| Compound | Space group | Case | Method | Remark | ¹⁷⁷Hf isotropic hyperfine parameter a<sub>iso</sub> [MHz] | Axial part (A∥ − A<sub>iso</sub>)/2 of the ¹⁷⁷Hf hyperfine tensor [MHz] |
|---|---|---|---|---|---|---|
| monoclinic HfO2 | P21/c | Sc on Hf's site, charge 0, spin 1/2, about C1 symmetry, nucleus: Hf with 7 O at 2.03 to 2.21 Å, 2.14 Å from the atom with the most spin | PBEsol on HSE06 geometries | a lower, rearranged state exists; the isotropic part lacks core polarization | -13.1 | -0.40 |
| hafnon (hafnium orthosilicate) | - | V<sub>O</sub>-V<sub>O</sub> complex, charge -1, spin 1/2, about C1 symmetry, nucleus: Hf with 7 O at 2.11 to 2.28 Å, 3.49 Å from the atom with the most spin | r2SCAN on HSE06 geometries | hardly checked against measurements for such a metal; this charge is never the stable one; the orbital term is left out, and may be large; the isotropic part lacks core polarization | 44.1 | 4.72 |
| ordered Hf<sub>0.5</sub>Zr<sub>0.5</sub>O<sub>2</sub> | Pc, No. 7 | C<sub>O</sub>-V<sub>O</sub> complex, polar orthorhombic phase, Hf and Zr in alternate (001) planes, charge +1, spin 1/2, on the O site with 2 Hf and 2 Zr at a mean 2.19 Å and the O site with 2 Hf and 2 Zr at a mean 2.19 Å, about C1 symmetry, nucleus: Hf with 5 O at 2.04 to 2.20 Å and 1 C at 2.19 Å, 2.19 Å from the atom with the most spin | PBEsol on HSE06 geometries | this charge is never the stable one; the isotropic part lacks core polarization | -16.9 | 0.86 |